First-principles data

* FeNi₃O₄ in Pm3̄m: revTPSS (remark: not the ground state) largest spin moment on one atom 3.806 μB
* sodium manganese(III) oxide (NaMnO₂) in P1̄, Ti_Mn, on 1 of 8 sublattice sites: r2SCAN meta-GGA net spin moment of the cell 3.022 μB, largest spin moment on one atom 3.932 μB
* half-Heusler ZrCoBi, neutral Zr_Co, 24-atom cell, chemical potentials of the pure elements: MACE-MPA-0+D3(BJ) (machine-learned potential) formation energy 5.8 eV
* MgCd4Se3Te2 in R3m: MACE-MPA-0+D3(BJ) (machine-learned potential) lowest optical phonon at the zone centre (negative if imaginary) 19.81 cm⁻¹